Simulation summary

* Zn₂Mn₂Nb₂O₉ (space group No. 165): r²SCAN+U Pugh's ratio B/G 2.89, longitudinal speed of sound 6.29 km/s, shear-wave speed cs 3.06 km/s, vm 3.44 km/s, Debye characteristic temperature 455 K, theoretical minimum κL 1.4 W m⁻¹ K⁻¹
* V₃MoFe₂ (space group No. 65): r2SCAN meta-GGA site-resolved magnetic moment (Mo) 0.51 μ_B
* Li₂Fe₂Cl₇ (space group No. 12): r²SCAN+U+rVV10 formation enthalpy -1.33 eV/atom
* Sr2NiAsO6 (space group Fm-3m): r²SCAN+U Sr-4d N(EF) per eV per Sr atom 0.082, Ni-3d N(EF) per eV per Ni atom 1.04, As-4s N(EF) per eV per As atom 0.00, As-4p N(EF) per eV per As atom 0.007, O-2p N(EF) per eV per O atom 0.97